At the harmonic transition-state theory on optB88-vdW//rev-vdW-DF2 level, the reaction Ir(acac)(CO)2* + O* → Ir(acac)(CO)* + CO2* on Ir(111) (acac: acetylacetonate) (remark: the same calculation in rev-vdW-DF2 missed its lab check on barriers; the saddle is only one stage's, and another may be higher; DFT didn't follow the whole path) shows a log10 k_fwd (s⁻¹ per site, unit coverages) at 200 °C of -4.4, a log10 k_fwd (s⁻¹ per site, unit coverages) at 300 °C of -1.6, a log10 k_fwd (s⁻¹ per site, unit coverages) at 400 °C of 0.4 and a base-10 logarithm of the per-site reverse rate constant in s⁻¹ at 300 °C and unit coverages of 1.9. At the harmonic transition-state theory on r2SCAN+rVV10//rev-vdW-DF2 level, the reaction Mo(N(CH3)2)4(NH2)* → Mo(N(CH3)2)3(NH2)* + N(CH3)2* on Mo/N-terminated β-Mo2N(001) (remark: the same calculation in rev-vdW-DF2 missed its lab check on barriers; may include the slab's own magnetism) shows a log10 of the rate constant of the forward reaction in s⁻¹ at 200 °C of 10.1, a log10 of the rate constant of the forward reaction in s⁻¹ at 300 °C of 10.6, a log10 of the rate constant of the forward reaction in s⁻¹ at 400 °C of 10.9 and a base-10 logarithm of the per-site reverse rate constant in s⁻¹ at 300 °C and unit coverages of 4.3.